First-principles data

formula	space group	system	method	remark	result
BaSrAu₆Ga₄	P6/mmm, hexagonal	-	PET-OMat-S (machine-learned potential)	-	arithmetic mean of the Voigt and Reuss shear moduli 19.60 GPa; aggregate Young's modulus Y (VRH) 53.64 GPa; elastic constant C11 84.75 GPa; elastic constant C12 46.57 GPa; elastic constant C13 61.59 GPa; elastic constant C33 127.5 GPa
Heusler FeCo₂Ge	-	Ga replacing Fe (Ga_{Fe}), substituted fraction x = 1/8	r²SCAN	-	lattice constant a 5.703 Å; average distance from the dopant site to its 8 nearest neighbors 2.491 Å; volume change per atom -0.029 %
TiMo₂Al	F4̄3m, cubic	Ga replacing Al (Ga_{Al}), substituted fraction x = 1/16	rev-vdW-DF2	doubtful: it includes the strain energy of another functional's geometry	ΔE_sub 0.09 eV
Ga2AlB3As6	P1	Te substituting for As (site 5 of 6), 1 in 24	r²SCAN	-	lattice constant a 3.681 Å; unit-cell parameter b 7.528 Å; c-axis length 8.244 Å; average distance from the dopant atom to the nearest neighboring atom 2.349 Å; volume change per atom 1.075 %
CaMgNi2In4	Amm2	(010) surface, 8.4 Å film	r²SCAN	-	surface energy 1.06 J/m²
Pd₅SnSi	P4/mmm, tetragonal	-	SCAN+rVV10	-	DOS within ~0.4 eV of EF 0.200 states/eV per atom
Sr3Ni4Cu4	I-42m	Y substituting for Sr, 1 in 9	r²SCAN	-	ΔE_sub -0.64 eV
Ru₅Co₃	P3m1, trigonal	Mo replacing Ru (Mo_{Ru}) (site 4 of 5), with 5% molybdenum	OFR2	-	DOS within ~0.4 eV of EF 1.021 states/eV per atom; spin polarization ratio near the Fermi energy -6.58 %; net spin magnetisation per cell 14.39 μB; maximum local spin moment 1.478 μB
Ti3Pd4Al	Pmma	neutral Ti vacancy (site 3 of 3), 32-atom cell, from the pure elements	r²SCAN	-	E_form 1.22 eV
Mg₂InSbO₆	R3, rhombohedral	Bi replacing Sb (Bi_{Sb}), with 14.3% bismuth	PBEsol	doubtful: the cell isn't fully relaxed	calculated widest band gap in the vicinity of the Fermi level 1.988 eV; calculated HOMO-LUMO gap 1.988 eV
PtPd	P-6m2	(11-20) surface, 12.2 Å film	HLE17	doubtful	DOS within ~0.2 eV of EF 1.879 states/eV per atom
Y₂PtSi₃	P6/mmm, hexagonal	Ti replacing Y (Ti_{Y}) (next to 12 Si), substituted fraction x = 1/8	r²SCAN	doubtful	ΔE_sub 2.31 eV